Simulation summary

According to B3LYP-D4/C-PCM, Ge–Si bond cleavage in Ge(OH)2F-SiH3 (a cluster model of SiGe) by HF2⁻ in aqueous solution (with 3 extra explicit water molecules and 1 M etchant, via an associative route) (remark: this method missed its lab check; B3LYP-D4 and ωB97M-V disagree, so the saddle may be misplaced; ωB97M-V's barriers for Ge and SiGe are far above those from measured etch rates) has a free-energy increase ΔG at 25 °C between the two states identified by ωB97M-V as setting the barrier of 187.6 kJ/mol.

According to HSE, Fe on Ti's site in anatase TiO2 (I41/amd) (in its lowest form at each charge) (remark: the supercell may bias an open shell's anisotropy; not checked against measurements) has a lowest principal value of the elastic dipole tensor for q = -1, EF = E_VBM (positive = expansive) of 1.3 eV, an elastic dipole P_mid (intermediate eigenvalue, positive for outward expansion of the crystal), charge -1, EF = VBM of 4.0 eV and a largest principal value of the elastic dipole tensor in charge state -1 with the Fermi level at the VBM (positive for lattice expansion) of 4.0 eV.

According to r2SCAN with semicore states, an O atom (bonded to 1 In and 2 Ga at 1.84 to 2.16 Å) in a-InGaZnO4 (no defects, quench #6) (remark: such values missed their lab check; a learned potential made the glass) has a C_Q(¹⁷O) of 3.90 MHz.

According to r2SCAN+rVV10//rev-vdW-DF2, the reaction RhF6(g) + 2 (CH3)2NNH2(g) → Rh(s) + 2 CH3NCH2(g) + N2(g) + 6 HF(g) (remark: this method missed its lab check, putting depositions too far uphill) has an electronic energy of reaction of -5.84 eV, a free energy of reaction, ΔGr, at 200 °C and a partial pressure of 1 bar for each gas of -10.51 eV, a free energy of reaction, ΔGr, at 300 °C and a partial pressure of 1 bar for each gas of -11.39 eV and a free energy of reaction, ΔGr, at 400 °C and a partial pressure of 1 bar for each gas of -12.27 eV.

According to RPBE//rev-vdW-DF2, transfer of the cyclic CCHCHCHCH ligand from adsorbed Ru(cyclo[CCHCHCHCH])(CH3)(CO)2 to the Ru(0001) surface, giving Ru(CH3)(CO)2* and cyclo[CCHCHCHCH]* has a forward activation barrier from the adsorbed reactant of 1.03 eV.

At the RPBE//r2SCAN+rVV10 level, the reaction N-BCl2* + NH3 → N-BCl(NH2)* + HCl (co-reactant's ligand exchange; following N-H* + BCl3 → N-BCl2* + HCl; the grafted B is bonded to one NH of the surface) on β-Si3N4 (0001) surface with NH2 and NH densities of 6.0 and 6.0 nm⁻², respectively (surface cell area 1.50 nm²) (remark: not checked against measurements) shows an adsorption energy before reaction (negative if bound) of -0.30 eV, an energy of the separated products relative to the separated reactants of -0.03 eV, an energy of reaction from isolated reactants to adsorbed products, before any product desorbs of -0.57 eV and a ΔE_des of the gaseous product of 0.54 eV.

At the transition-state theory on HSE06-D3(BJ)//r2SCAN+rVV10 level, the reaction Ru(tmm)(CO)3 → Ru(tmm)(CO)2* + CO (Ru(tmm)(CO)3 = tricarbonyl(trimethylenemethane)ruthenium) at a full inhibitor layer of (dimethylamino)trimethylsilane (bound by SiMe3(NMe2) + H* → SiC3H9* + C2H7N; 2.8 per nm²), less one molecule per cell, on a-SiO2 with an OH site density of 4.1 sites/nm² (10 Pa gas pressure, 1.45 nm² cell) (remark: not checked against measurements; one patch of a glass that a learned potential made; the slab has a lower form; with estimated vibrations) shows an Ea(from adsorbed state, 250 °C) in the Arrhenius rate law of 1.85 eV, a log10 of the rate constant from the adsorbed state in s⁻¹ at 250 °C of -5.9, a log10 of the backward rate constant (s⁻¹) at 250 °C of 8.1, an Arrhenius activation energy for product desorption into the gas phase at 250 °C of 0.25 eV, a 250 °C desorption rate constant of the gaseous product, as log10(k/s⁻¹) of 12.8 and a log10 of the reactive sticking probability at 250 °C of -18.4.

According to r2SCAN+rVV10//rev-vdW-DF2, decomposition of adsorbed CH3NH to adsorbed CH3 and adsorbed NH on Si/Ti-terminated Ti5Si3(0001) (remark: not checked against measurements; run without spin, with rev-vdW-DF2's change with spin added; the program warned about an electronic state) has a ΔE_rxn (species adsorbed separately) of -2.14 eV.